Simulation summary

Cd3O10S3 (space group P2_1) by MACE-MPA-0+D3(BJ) (machine-learned potential) (remark: without LO-TO splitting) => ω_max(Γ) 1080 1/cm